Calculated properties

Q: What does PET-OMat-S (machine-learned potential) give for In₂BP₂Sb in P3m1?
A: The mean atomic volume is 23.4 A^3/atom.

Q: What does r2SCAN+rVV10 give for SrHfCoAs2 in I-4m2?
A: The mean atomic volume is 21.3 A^3/atom.